Computed values

According to r2SCAN+rVV10, the reaction O-H* + AlMe2(OiPr) → O-AlMe(OiPr)* + CH4 (first ligand exchange) on amorphous InGaZnO4 with 6.9 OH per nm² (1.16 nm² cell) (remark: one patch of a glass that a learned potential made) has a Δμ_⊥ per cell after the step vs. the surface before it (positive outward, any gas product removed) of 0.02 e Å.

According to HSE06-D3(BJ)//r2SCAN+rVV10, the etch step (*N)3Si(NH2) + H2O(g) → (*N)2Si(NH2)(OH) + *NH (H2O breaking the Si-N back bond) on amorphous Si3N4 with 4.3 NH2 and 4.3 NH per nm² (at the Si that starts bonded to N at 1.72, N at 1.75, N at 1.77 and N at 1.77 Å, whose 1.77 Å bond breaks, 1.16 nm² cell) (remark: r2SCAN+rVV10 missed its lab check on barriers; a lower path may exist; its edge-sharing tetrahedra may be unusually reactive; one patch of a glass that a learned potential made; one site of one small amorphous model; the surface is metastable, as it has a lower form) has an energy barrier from the adsorbed reactants to the transition state of 2.44 eV, a transition-state energy relative to the separated reactants of 1.76 eV and a backward activation energy E_a,b of 0.81 eV.

According to r2SCAN+rVV10, diethyl disulfide adsorbed on OH-terminated amorphous Al₂O₃ (7.2 OH nm⁻²) (1.11 nm² cell) (remark: one patch of a glass that a learned potential made; the slab has a lower form) has a shift in the slab cell's dipole moment caused by adsorption (positive end towards vacuum counted as positive) of 0.22 e Å, a vibrational zero-point term in the adsorption energy of 0.04 eV and a harmonic-limit adsorption entropy at 250 °C, 1 bar of -176 J/(mol K).

According to transition-state theory on ωB97M-V//r2SCAN+rVV10, the reaction O-H* + Ru(EtCp)(dmpd) → O-Ru(EtCp)* + Hdmpd (Ru(EtCp)(dmpd) = (2,4-dimethylpentadienyl)(ethylcyclopentadienyl)ruthenium) at a full inhibitor layer of acetic acid (bound by AcOH + OH* → C2H3O2* + H2O; 3.4 per nm²) on OH-terminated amorphous SiO₂ (4.1 OH nm⁻²) (1.45 nm² cell, gas at 10 Pa) (remark: not checked against measurements; from a constrained structure, not a true saddle; one patch of a glass that a learned potential made; the slab has a lower form; with estimated vibrations) has a log k_b (base 10, backward reaction, s⁻¹) at 250 °C of 10.0 and a log10 of the reaction probability per impingement at T = 250 °C of -15.4.

At the CCSD(T)//ωB97X-D3(BJ) level, the gas-phase DEA reaction ZrF₂(OH)₂ + e⁻ → ZrF(OH)₂⁻ + F (remark: not checked against measurements) shows a 0 K thermochemical threshold energy of 6.12 eV.

According to HSE06 on r2SCAN geometries, vacancy-assisted cobalt migration in hexagonal titanium diboride (TiB₂) (P6/mmm) (on Ti's site, paired with a vacancy of Ti) (remark: not checked against measurements; a hybrid on so coarse a k-mesh is unreliable in a metal; activation energies built on it missed their lab check) has an activation energy for migration within the (001) plane of 5.13 eV.

According to PBEsol, polar orthorhombic (Pca21) Hf0.5Zr0.5O2 with uncompensated vacancies on 1.56% of the O sites ((111) film at +2% biaxial strain, one quasi-random Hf16Zr16O63 cell, single domain, axis 1 the long one and 3 along the polarization as counted from fluorite) (remark: not checked against measurements) has an effective piezoelectric coefficient d33,f of a clamped film along the film normal of -1.12 pm/V.

At the RPBE on rescaled r2SCAN geometries level, a free-standing (10-10) slab, 0.56 nm thick, of hexagonal dipalladium silicide (Pd₂Si) (P-62m) (7 atomic layers, both faces Pd-terminated and cut 0.34 Å above the next Si layer, 300 K, current along [1-210]) (remark: not checked against measurements) shows a Sharvin conductance per unit width of 2.45 G₀/nm, a ballistic conductance per unit area of 0.334 ×10¹⁵ S/m², a per-area ballistic conductance ratio (G/A)/(G/A)_bulk of 0.930 and a conductivity relative to bulk at the same constant relaxation time of 0.609.